First-principles data

crystal  system  theory  remark  C_Q(¹⁷O) [MHz]
low-density a-InGaZnO4 model with ρ = 5.53 g·cm⁻³  O atom (bonded to 2 In, 1 Ga and 1 Zn at 1.95 to 2.37 Å), no defects, quench #7  LAK on r²SCAN geometries  such values missed their lab check; a learned potential made the glass  2.72